La4Zn3Si5 (P-6m2), Ga substituting for Zn (site 1 of 2), 1 in 9 | hybrid DFT (HSE06) | energy of substitution: -0.55 eV
CaLaAl2Si2 (P-3m1), Na substituting for Ca, 1 in 4 | DFT (PBEsol) | energy of substitution: 1.65 eV
Ca₂Al₂O₅ (Fmmm, orthorhombic), In on the Al site (4-fold site), 1 in 8 | SG4 | energy of substitution: 4.27 eV
fluorite-type NiSi₂, Hf on the Ni site, 1 in 8 | DFT (r2SCAN) | energy of substitution: 3.02 eV
La3Zn8In3 (C2/m), Cd substituting for In (8-fold site), 1 in 6 | r2SCAN+SOC (remark: doubtful: it includes the strain energy of another functional's geometry) | energy of substitution: 0.24 eV
Pb2TiNbO6 (Fm-3m), Al substituting for Pb, 1 in 8 | DFT (r2SCAN) | energy of substitution: 1.06 eV
Sb₂Se₂Te (R3m, rhombohedral), Cu on the Sb site (next to 3 Se and 3 Te), 1 in 14 | rVV10 | energy of substitution: 1.20 eV
FeSi2 (Cmce), Zr substituting for Fe (site 2 of 2), 1 in 16 | DFT (r2SCAN) (remark: doubtful: two programs disagree under PBEsol) | energy of substitution: 3.22 eV